Computed values

Within r²SCAN, the Mg3TaIr4 (001) surface in P4/mmm is found to have a surface energy per unit area of 2.2 J/m2. The (001) surface of RbAuS3 in C2/c was studied in r²SCAN+rVV10, where its surface energy per unit area equals 0.2 J/m2. The (20-21) surface of HoRh6Ge4 in P-6m2 was studied in r²SCAN, where its surface energy per unit area equals 1.7 J/m2. the SrAs2O6 (20-21) surface in P-31m was studied in r²SCAN, where its surface energy per unit area equals 0.9 J/m2. the Lu3InS6 (131) surface in Cmc21 was studied in r²SCAN+rVV10, where its surface energy per unit area equals 0.8 J/m2. Within r²SCAN, the CaGe6N8 (110) surface in Imm2 (remark: may be polar) is found to have a surface energy per unit area of 1.8 J/m2. Within r²SCAN, the pseudocubic Si3P4 (311) surface in P-43m (remark: may be polar) is found to have a surface energy per unit area of 1.0 J/m2. the delafossite LuAgO2 (01-12) surface was studied in r²SCAN, where its surface energy per unit area equals 0.8 J/m2. The (11-20) surface of Rb2S2 in P-62m was studied in r²SCAN+rVV10, where its surface energy per unit area equals 0.3 J/m2. the MoCr3 (131) surface in Cmcm (no spin) was studied in DFT-LDA, where its surface energy per unit area equals 3.7 J/m2. Within r²SCAN, the (310) surface of Cd4Al6O12Te in I-43m (remark: perhaps lowered by a distortion) is found to have a surface energy per unit area of 1.4 J/m2. Within r²SCAN+U, the orthorhombic neodymium ferrite (100) surface is found to have a surface energy per unit area of 1.3 J/m2. Within r²SCAN, the Mn2FeAl3 (103) surface in P4/mmm is found to have a surface energy per unit area of 1.6 J/m2. Within r²SCAN, the Zn2Si2AsP3 (30-1) surface in C2 is found to have a surface energy per unit area of 0.9 J/m2. Within r²SCAN+rVV10, the perovskite TmRhO3 (021) surface is found to have a surface energy per unit area of 2.3 J/m2. the hexagonal lanthanum(III) oxide (01-11) surface in P-3m1 was studied in r²SCAN+rVV10, where its surface energy per unit area equals 0.9 J/m2.